amorphous InGaZnO4 (cooled at 270 K/ps), In atom (bonded to 5 O; to 6 O without the defect; 2.09 Å from the defect) at an O vacancy holding one H (charge +1; as H on metal; the missing O was bonded to 2 In and 1 Ga; nearest metals Ga at 1.9 Å, In at 2.1 Å, In at 2.5 Å, Ga at 3.5 Å and In at 3.5 Å) | LAK on r2SCAN geometries (remark: such values missed their lab check, which had only other elements; a learned potential made the glass) | C_Q(¹¹⁵In): 320 MHz